Computed values

| Crystal | Space group | Functional | Result |
|---|---|---|---|
| ordered Mg0.2Zn0.8Ag | P4/mmm | r2SCAN meta-GGA | E_form -0.07 eV per atom |
| Ag4PdBa7 | Cm | r2SCAN meta-GGA | principal EFG component Vzz at the Pd site -1.30 ×10²¹ V/m²; (Vxx − Vyy)/Vzz at the Pd site 0.77; absolute value of eQV_zz/h at the palladium nucleus 20.7 MHz; highest Pd NQR frequency 5.70 MHz |
| Ni2AsTe | P-6m2 | r2SCAN meta-GGA | absorptive part of the interband relative permittivity at 0.5 eV 129; absorptive part of the interband relative permittivity at 0.75 eV 60; absorptive part of the interband relative permittivity at 1 eV 37; absorptive part of the interband relative permittivity at 1.25 eV 28; absorptive part of the interband relative permittivity at 1.5 eV 21; absorptive part of the interband relative permittivity at 2 eV 14 |
| Zr4NbRh3 | P4/mmm | r2SCAN meta-GGA | hyperbolic bandwidth 0.00 eV; interband ε2 averaged over 800–2500 nm 50 |
| lanthanum trialuminide (LaAl3) | P63/mmc | r2SCAN meta-GGA | occupation n_5d per La atom 2.4; La 5d-band center vs. EF (occupied states) -2.20 eV; occupation n_4f per La atom 0.2; La 4f-band center vs. EF (occupied states) -1.35 eV; occupation n_3p per Al atom 2.0; Al 3p-band center vs. EF (occupied states) -3.38 eV |
| HfZr3Ge2 | Fmm2 | r2SCAN meta-GGA | ⟨V_Bader⟩(Hf) 20.3 Å³; ⟨V_Bader⟩(Zr) 18.1 Å³; ⟨V_Bader⟩(Ge) 22.1 Å³ |
| Ba6N3Br2Cl | P-3m1 | r2SCAN+rVV10 | closest Ba–N contact distance 2.78 Å; closest Ba–Cl contact distance 3.31 Å; closest Ba–Br contact distance 3.43 Å |
| pyrochlore Mn2Gd2O7 | - | r2SCAN+U | average electron effective mass 0.88 m_e |
| Au2RhBa3 | Pnma | r2SCAN meta-GGA | mean net atomic charge of Ba from Bader analysis 1.16 e; mean net atomic charge of Rh from Bader analysis -0.98 e; mean net atomic charge of Au from Bader analysis -1.25 e |
| HfInCuSe3 | P21/m | r2SCAN meta-GGA | ratio of bulk to shear moduli (K/G) 2.28; longitudinal sound velocity 2.93 km/s; shear wave velocity 1.54 km/s; average sound speed v_avg 1.73 km/s; Debye temp. 177 K; lower limit of lattice thermal conductivity 0.40 W/(m K) |
| AlSrNaF6 | Pna21 | HSE06 hybrid DFT | calculated smallest valence-to-conduction band separation at the same k-point 9.56 eV; calculated Eg (with SOC) 9.56 eV |
| Zn4AuRh | Immm | r2SCAN meta-GGA | CIE L* 77; CIELAB a* (+ red, − green) 2; CIE 1976 b* coordinate 8; C*ab 8 |